Computed values

crystal	space group	theory	formation energy per atom [eV per atom]
PtPd3P	C2/m	PET-MAD-S 1.6 (machine-learned potential)	-0.40